DFT results

1. K3GeF7 (P4/mbm): r2SCAN meta-GGA electric field gradient (EFG) Vzz at germanium nuclei 0.95 ×10²¹ V/m², EFG asymmetry parameter η at the Ge site 0.09, unsigned quadrupole coupling constant (QCC) of Ge 4.51 MHz, maximum germanium nuclear quadrupole resonance (NQR) frequency 0.751 MHz
2. C34H22S4 (C2/m): r2SCAN+rVV10 electron mass parallel to the c-axis 1.3 m_0, me* along b 8.8 m_0, effective electron mass along a* 36 m_0
3. Zr3FePd12 (P4/mmm): r2SCAN meta-GGA formation enthalpy -0.68 eV per atom
4. Y3CuAg (Cmcm): r2SCAN meta-GGA avg. Bader vol. (Y) 20.8 Å³, avg. Bader vol. (Cu) 27.5 Å³, avg. Bader vol. (Ag) 31.2 Å³
5. Ti3TaSn2C2 (P3m1): r2SCAN meta-GGA unscreened Drude ħω_p 4.53 eV, minimum unscreened plasma energy over polarizations 2.83 eV, lowest plasmon energy 16.63 eV, solar absorptance of an opaque sample 46 %, VLT (10 nm film) 28 %, bandwidth of hyperbolic dispersion 0.00 eV
6. C4H6CoO6 (P21/c): r2SCAN+U+rVV10 O 2p electron count per atom (filled states) 4.7, occupied O 2p band center relative to the valence band maximum -4.05 eV
7. LaGaAl3 (I4mm): r2SCAN meta-GGA avg. Bader vol. (La) 23.6 Å³, avg. Bader vol. (Ga) 28.2 Å³, avg. Bader vol. (Al) 17.2 Å³
8. NiGa2Te4 (P1): r2SCAN+rVV10 band center ε_5s − EF of occupied Te states -11.36 eV, Te 5p electron count per atom (filled states) 4.3, band center ε_5p − EF of occupied Te states -2.90 eV
9. C8H7NO2 (P21): r2SCAN+rVV10 mean Bader effective charge QB of C 0.35 e, mean Bader effective charge QB of H 0.15 e, mean Bader effective charge QB of O -1.22 e, mean Bader effective charge QB of N -1.36 e
10. Mg2Sn2As3P (C2): r2SCAN+rVV10 conduction-band effective mass 0.12 m_0
11. La9Ga4 (I4/m): r2SCAN meta-GGA Ga 4p electron count per atom (filled states) 2.1, band center ε_4p − EF of occupied Ga states -1.40 eV
12. Ga3Al11 (Immm): r2SCAN meta-GGA Ga 4s electron count per atom (filled states) 1.2, band center ε_4s − EF of occupied Ga states -5.28 eV, Ga 4p electron count per atom (filled states) 1.9, band center ε_4p − EF of occupied Ga states -3.81 eV, Al 3p electron count per atom (filled states) 2.0, band center ε_3p − EF of occupied Al states -4.16 eV